Simulation summary

Crystal  Space group  Method  Average volume per atom [Å³/atom]
Ca4Mg  I4/m  PET-OMAD-S (machine-learned potential)  36
AgAu$_{3}$Hg$_{4}$SeS$_{3}$  P1  PET-MAD-S 1.6 (machine-learned potential)  25